fergusonite NbLuO4 (No. 15), (110) surface plane, 4.7 Å thin film / HSE06 hybrid DFT / γ_surf 1.00 J m⁻²
Zn2Pt3La2 (No. 11), Li substituting for Zn (Li_Zn), 1 in every 8 substituted / DFT (PBEsol) / substitutional energy 0.20 eV
HfPdNi (I4mm), (110) surface, 9.3 Å film / SevenNet-0 (machine-learned potential) / γ_surf 1.30 J m⁻²
Al3Ga2N5 (No. 139), (001) surface plane, 10.3 Å thin film / optPBE-vdW / γ_surf 1.58 J m⁻²
MnCuCs2Cl6 (No. 139), (100) surface plane, 3.6 Å thin film / DFT (PBEsol) / electron affinity (EA) 4.67 eV
Sn2Ge5 (No. 1), neutral Sn vacancy defect (Vac_Sn) (site 1 of 4), 28-atom supercell, Sn-rich conditions / r2SCAN meta-GGA / energy of formation 2.34 eV
WLuBa2O6 (No. 225), (110) surface plane, 8.8 Å thin film / DFT (PBEsol) / electron work function 3.33 eV
Ni2MgO4 (No. 141), Ca substituting for Mg (Ca_Mg), 1 in every 4 substituted / DFT-LDA / total spin moment ms of the cell 8 μ_B / max. atomic spin moment ms 0.742 μ_B